With r²SCAN, we obtain for W on Al's site in wurtzite AlN [P63mc] (charge +3, atom: N with 1 W at 1.88 Å and 3 Al at 2.02 Å, 1.9 Å from the defect) a QTAIM atomic charge of N in the ground state of -1.88 e and a N Bader charge variation ΔQ with respect to the perfect lattice of 0.52 e.
With r²SCAN on r²SCAN+rVV10 geometries, we obtain for a surface N atom (bonded to 2 H, and to F of the adsorbate; donating an H bond to F, donating an H bond to N; 1.6 Å above the adsorbate-free surface's top heavy atom) beside reacted F2 (split into FH2N (with NH2 from the slab, with no bond to the surface) and F (on Si)) on NH$_{2}$/NH-terminated β-Si$_{3}$N$_{4}$(0001) with 6.0 NH$_{2}$ nm⁻² and 6.0 NH nm⁻² (adsorption density 0.67 nm⁻²) (remark: other products may be lower) an atoms-in-molecules (AIM) charge on N in the ground state of -0.49 e.
With r²SCAN, we obtain for Al on Ga's site next to interstitial F in wurtzite GaN [P63mc] (charge -1) a Q_N (Bader, single atom at r = 1.9 Å from the defect centre) of -1.74 e, a ⟨q$_{Bader}$⟩ over 2 N atoms at 2.0 Å from the defect centre of -1.77 e, a ⟨q$_{Bader}$⟩ over 2 Ga atoms at 2.4 Å from the defect centre of 1.68 e, a ⟨q$_{Bader}$⟩ over 2 Ga atoms at 2.7 Å from the defect centre of 1.61 e, a Q_N (Bader, single atom at r = 2.9 Å from the defect centre) of -1.78 e and a ⟨q$_{Bader}$⟩ over 3 N atoms at 3.0 Å from the defect centre of -1.59 e.
Calculations on an N atom (in C8H21N2Si; bonded to H, C and Si, and to Ti of the surface; one of 2 alike) of reacted SiH2(NHtBu)2 (split into C8H21N2Si (on Si and Ti) and H (on Si)) on clean C54 TiSi$_{2}$(001) surface (adsorption density 0.64 nm⁻²) with r²SCAN on r²SCAN+rVV10 geometries (remark: the thin slab distorts; the surface is metastable, as it has a lower form; other products may be lower) yield an atoms-in-molecules (AIM) charge on N in the ground state of -1.56 e, a Bader atomic charge q(N) in the core-hole final state, hole charge counted of -1.41 e and a core-hole-induced increase in the adsorbate's Bader electron count (overestimates CT) of 0.73.
Calculations on an N atom (in C4H12N2Sn; bonded to 2 C and Sn) of the adsorbed product of the step O-Sn(NMe2)3* + H → O-Sn(NMe2)2* + HNMe2 (earlier: Sn(NMe2)4 binds at O-H and loses NMe2 as HNMe2) on α-cristobalite SiO$_{2}$(101) surface with 4.9 single silanol groups per nm² (adsorption density 0.61 nm⁻²) with r²SCAN on r²SCAN+rVV10 geometries (remark: the product may have lower forms) yield an atoms-in-molecules (AIM) charge on N in the ground state of -1.12 e, a Bader atomic charge q(N) in the core-hole final state, hole charge counted of -1.19 e, a ground-state spin moment on the nitrogen atom of 0.35 Bohr magnetons, a N atomic spin moment (core-hole state) of 0.03 Bohr magnetons and a core-hole-induced increase in the adsorbate's Bader electron count (overestimates CT) of 0.17.
Calculations on N$_{\mathrm{i}}$ migration in hexagonal Ru [P6$_{3}$/mmc] (at the highest-energy transition state for diffusion along [001], N coordinated by 3 Ru) with r²SCAN yield a Bader charge on N of -0.93 e and a QTAIM atomic basin volume of N of 7.3 Å³.
With r²SCAN on r²SCAN+rVV10 geometries, we obtain for an N atom (in C9H24HfN3O3; bonded to 2 C and Hf) of the adsorbed product of the step O-Hf(NEtMe)3* + O3 → O-Hf(NEtMe)2(NMeCHMe-OOOH)* (earlier: Hf(NEtMe)4 binds at O-H and loses NEtMe as HNEtMe) on hydroxylated monoclinic HfO2(-111), with 2.3 terminal OH and 2.3 bridging OH per nm² (coverage 0.76 per nm²) (remark: the product may have lower forms) an atoms-in-molecules (AIM) charge on N in the ground state of -1.29 e, a Bader atomic charge q(N) in the core-hole final state, hole charge counted of -1.20 e and a core-hole-induced increase in the adsorbate's Bader electron count (overestimates CT) of 0.20.
With r²SCAN on r²SCAN+rVV10 geometries, we obtain for an N atom (bonded to H and 2 C) of gaseous N,N'-di-tert-butylacetamidine (HtBu-amd) (free gas-phase molecule) an atoms-in-molecules (AIM) charge on N in the ground state of -1.27 e and a Bader atomic charge q(N) in the core-hole final state, hole charge counted of -1.20 e.
With r²SCAN on r²SCAN+rVV10 geometries, we obtain for an N atom (bonded to 2 C and Si, and to Al of the surface) of intact adsorbed SiH3(NEt2) on bare NiAl(110) (coverage 1.08 per nm²) an atoms-in-molecules (AIM) charge on N in the ground state of -1.59 e, a Bader atomic charge q(N) in the core-hole final state, hole charge counted of -1.37 e and a core-hole-induced increase in the adsorbate's Bader electron count (overestimates CT) of 0.60.
Calculations on an N atom (in C6H18N3Zr; bonded to 2 C and Zr) of reacted ZrCp(NMe2)3 (split into C6H18N3Zr (on Al and O) and C5H5 (on Al)) on clean α-Al$_{2}$O$_{3}$(0001) surface (adsorption density 0.73 nm⁻²) with r²SCAN on r²SCAN+rVV10 geometries (remark: other products may be lower) yield an atoms-in-molecules (AIM) charge on N in the ground state of -1.28 e, a Bader atomic charge q(N) in the core-hole final state, hole charge counted of -1.19 e and a core-hole-induced increase in the adsorbate's Bader electron count (overestimates CT) of 0.20.
With r²SCAN on r²SCAN+rVV10 geometries, we obtain for an N atom (bonded to N, and to Ru of the surface) of intact adsorbed N2O on clean RuAl(110) slab (adsorption density 1.00 nm⁻²) (remark: at best metastable, as a reacted form is lower) an atoms-in-molecules (AIM) charge on N in the ground state of -0.40 e, a Bader atomic charge q(N) in the core-hole final state, hole charge counted of -0.76 e and a core-hole-induced increase in the adsorbate's Bader electron count (overestimates CT) of 0.91.
With r²SCAN on r²SCAN+rVV10 geometries, we obtain for an N atom (in C6H18N3Si; bonded to 2 C and Si; one of 2 alike) of reacted SiH(NMe2)3 (split into C6H18N3Si (on O and Zn) and H (on Ga)) on clean a-InGaZnO$_{4}$ slab (adsorption density 0.86 nm⁻²) (remark: one small patch, and a learned potential made the glass; other products may be lower) an atoms-in-molecules (AIM) charge on N in the ground state of -1.56 e, a Bader atomic charge q(N) in the core-hole final state, hole charge counted of -1.33 e, a core-hole-induced increase in the adsorbate's Bader electron count (overestimates CT) of 0.13 and an initial-state N 1s CLS range over like atoms (max − min) of 0.12 eV.
Calculations on an N atom (bonded to 2 C and Si, and to Ti of the surface; one of 2 alike) of intact adsorbed SiMe2(NMe2)2 on clean TiN(100) slab (adsorption density 0.86 nm⁻²) with r²SCAN on r²SCAN+rVV10 geometries yield an atoms-in-molecules (AIM) charge on N in the ground state of -1.47 e.
Calculations on an N atom (bonded to 2 H and N, and to Ir of the surface) of intact adsorbed N2H4 on Ir(111) with one fcc-bound O atom per four top-layer Ir atoms (2×2 periodicity) (adsorption density 0.98 nm⁻²) with r²SCAN on r²SCAN+rVV10 geometries yield an atoms-in-molecules (AIM) charge on N in the ground state of -0.79 e, a Bader atomic charge q(N) in the core-hole final state, hole charge counted of -1.02 e and a core-hole-induced increase in the adsorbate's Bader electron count (overestimates CT) of 0.48.
Calculations on a H interstitial defect next to a H interstitial defect in hexagonal BN (at the measured lattice, charge 0, atom: N with 3 B at 1.45 Å, 2.4 Å from the defect) with r²SCAN yield a QTAIM atomic charge of N in the ground state of -2.21 e and a N Bader charge variation ΔQ with respect to the perfect lattice of 0.01 e.
With r²SCAN, we obtain for O on the N site next to a N vacancy defect in sinoite (Si$_{2}$N$_{2}$O) (in the q = 0 charge state) (remark: the vacancy's electrons may be shared out unevenly) a Q_N (Bader, single atom at r = 2.4 Å from the defect centre) of -2.31 e, a Q_O (Bader, single atom at r = 2.7 Å from the defect centre) of -1.64 e, a Q_Si (Bader, single atom at r = 3.0 Å from the defect centre) of 3.16 e, a Q_Si (Bader, single atom at r = 3.4 Å from the defect centre) of 2.12 e, a Q_O (Bader, single atom at r = 3.4 Å from the defect centre) of -1.64 e and a Q_Si (Bader, single atom at r = 3.5 Å from the defect centre) of 3.12 e.